Calculated properties

Crystal  Space group  Theory  Pressure coefficient of the highest-frequency mode [cm-1/GPa]  Grüneisen constant of the highest-frequency vibration  Lowest mode Grüneisen constant from 50 cm-1 upwards  B0 [GPa]
RhTe  P63/mmc  DFT (r2SCAN)  3.9  2.64  1.8  134